crystal; space group; system; theory; computed smallest direct gap [eV]; observed
ZnGeN2; No. 166; -; DFT-PBE; 1.102; ZnGeN2 (orthorhombic, Pna21): band gap 3.3 eV (direct)
MgZn4CdO6; P3m1; -0.8% biaxial strain in the (0001) plane; HSE06@PBE; 1.871; -
Sn2GeSiO8; No. 65; -; DFT-PBEsol; 1.397; -
quartz-type BeF2; No. 152; -; GW (G0W0@PBEsol); 13.02; -
K2PbSnO3; No. 5; -1% equibiaxial strain in (001); DFT-PBEsol; 1.168; -
O2-type LiCoO2; -; -; GW (G0W0@PBE); 2.125; -
ZnSiN2; P3m1; -1.6% uniaxial strain along [1-100]; HSE06@PBE; 2.207; -
SnSi4C5; No. 156; -; DFT-PBE; 2.206; -
R-Nb2O5; -; +1% uniaxial deformation along [100]; DFT-PBE; 2.799; unstrained Nb2O5 (orthorhombic, Pbam): band gap 3.5 eV
LiNO3; R-3c; -; DFT-r2SCAN; 4.032; -
GeSi5N8; No. 6; +3% equibiaxial strain in (010); DFT-PBEsol; 3.440; -
WMo3S4Se4; No. 6; -2% equibiaxial strain in (001); HSE06@PBE; 1.487; -
BaHfO2S; No. 123; at 3 gigapascals; DFT-PBE; 2.538; -
cubic SrTiO3; No. 221; -; DFT-PBE; 2.175; smallest direct gap 3.75 eV (cubic perovskite, Γ-Γ)
cubic perovskite BaTiO3; -; -; DFT-HSE06; 3.287; band gap 3.41 eV (thermal gap from high-temperature equilibrium conductivity (above 600 C), conductivity minimum vs PO2)
Na2Zn2O3; No. 96; (100)-plane biaxial strain: +2%, cell clamped out of plane; HSE06@PBE; 2.877; -